DFT results

## TiRhSi in P63/mmc
PBEsol results
compression modulus: 205 GPa

## rhombohedral Ba3GeS4O in R3m
PBEsol results
compression modulus: 43 GPa

## Y6C2NO3 in C2/m
PBEsol results
compression modulus: 150 GPa

## monoclinic KNa2TlCl4 (potassium sodium thallium chloride) in P2/m
PET-OMat-S+D3(BJ) (machine-learned potential) results
compression modulus: 23 GPa

## trigonal Be2PbS3 (beryllium lead sulfide) in P-3m1
PET-OMat-S (machine-learned potential) results
compression modulus: 80 GPa

## NbMoVCrC2 in P4mm
HSE06 results
compression modulus: 289 GPa

## tetragonal InGaAl2Sb4 (indium gallium aluminum antimonide) in P-4m2
PET-OMAD-S (machine-learned potential) results
compression modulus: 47 GPa

## In2PbICl5 in P1
PBEsol results
compression modulus: 10 GPa